| Compound | Space group | System | Method | Remark | Result |
|---|---|---|---|---|---|
| BiSBr | No. 2 | - | r2SCAN+D3(BJ) | - | highest Γ-point phonon frequency of the simulation cell 289.8 cm^-1 |
| Ca4AsSe2Cl | I4/mmm | - | r2SCAN+D3(BJ) | - | highest Γ-point phonon frequency of the simulation cell 226.6 cm^-1 |
| Ca₂IrGaN | No. 123 | - | MACE-MPA-0 (machine-learned potential) | - | highest Γ-point phonon frequency of the simulation cell 705.3 cm^-1 |
| CaRu2S4O2 | C2 | - | MACE-MPA-0 (machine-learned potential) | - | highest Γ-point phonon frequency of the simulation cell 469.6 cm^-1 |
| ordered Cd₀.₂₅Hg₀.₇₅O | No. 221 | - | PET-OMAD-S (machine-learned potential) | - | highest Γ-point phonon frequency of the simulation cell 328.2 cm^-1 |
| ZnCdHg2SeTe3 | Pmm2 | - | rev-vdW-DF2 | - | highest Γ-point phonon frequency of the simulation cell 176.8 cm^-1 |
| Mg₄Ga₄PN₃ | No. 107 | - | PET-OMAD-S (machine-learned potential) | - | highest Γ-point phonon frequency of the simulation cell 711.1 cm^-1 |
| LiCuInAlS₄ | No. 82 | - | HSE06 | - | highest Γ-point phonon frequency of the simulation cell 427.8 cm^-1 |
| InAl₇N₅As₂P | No. 6 | - | r²SCAN | - | highest Γ-point phonon frequency of the simulation cell 721.3 cm^-1; formation energy referenced to the Pm phases of InAl₇N₅P₃ and InAl₇N₅As₃ 8.192 meV atom⁻¹ |
| rutile TiO₂ | - | - | MACE-MPA-0+D3(BJ) (machine-learned potential) | - | highest Γ-point phonon frequency of the simulation cell 783.2 cm^-1 |
| NaLiClI | No. 9 | - | r²SCAN | - | highest Γ-point phonon frequency of the simulation cell 365.9 cm^-1; formation energy referenced to the I4̄2d phases of Li₂ClI and Na₂ClI -3.941 meV atom⁻¹ |
| NaHF2 | R-3m | - | r2SCAN+D4 | - | highest Γ-point phonon frequency of the simulation cell 1444 cm^-1 |
| wurtzite MgS | No. 186 | - | AM05 | - | highest Γ-point phonon frequency of the simulation cell 345.0 cm^-1 |
| Ta₂NbWGe₂Si₆ | No. 107 | - | SevenNet-0 (machine-learned potential) | - | highest Γ-point phonon frequency of the simulation cell 305.6 cm^-1; formation energy referenced to the P4mm phases of TaWGeSi₃ and TaNbGeSi₃ 3.497 meV atom⁻¹ |
| K₂CdBrCl₃ | No. 8 | - | HSE06 | - | highest Γ-point phonon frequency of the simulation cell 234.8 cm^-1; formation energy referenced to the C2/m phases of K₂CdBr₄ and K₂CdCl₄ 3.520 meV atom⁻¹ |
| NaLi₂TaO₄ | No. 12 | - | r²SCAN | - | highest Γ-point phonon frequency of the simulation cell 735.4 cm^-1 |
| MgLaScCd | No. 44 | - | MACE-MPA-0 (machine-learned potential) | - | highest Γ-point phonon frequency of the simulation cell 201.6 cm^-1 |
| MnGa2SO3 | P1 | - | HSE06 | not the ground state | highest Γ-point phonon frequency of the simulation cell 698.9 cm^-1; formation energy referenced to the I4̄ phases of MnGa₂S₄ and MnGa₂O₄ 10.71 meV atom⁻¹ |
| NbC | No. 38 | - | MACE-MPA-0 (machine-learned potential) | - | highest Γ-point phonon frequency of the simulation cell 454.4 cm^-1 |
| InGa3AsN3 | Pm | - | PBEsol | - | highest Γ-point phonon frequency of the simulation cell 594.0 cm^-1; formation energy referenced to the Pm phases of InGa₃As₄ and InGa₃N₄ 152.6 meV atom⁻¹ |
| Hg₅SSeTe₃ | No. 8 | - | r²SCAN | - | highest Γ-point phonon frequency of the simulation cell 230.8 cm^-1 |
| 2H-CuAlO₂ | No. 194 | - | r²SCAN | - | highest Γ-point phonon frequency of the simulation cell 863.8 cm^-1 |
| BaMnSO | No. 11 | -1% equibiaxial strain in (010) | PET-OMat-S (machine-learned potential) | - | highest Γ-point phonon frequency of the simulation cell 587.6 cm^-1; E(ε) − E(0) 1.899 meV atom⁻¹; mean in-plane stress (negative in compression) -1.391 GPa |
| ordered Sr₀.₇₅Ca₀.₂₅Te | No. 65 | - | PBEsol+D3(BJ)-ATM | - | highest Γ-point phonon frequency of the simulation cell 187.9 cm^-1 |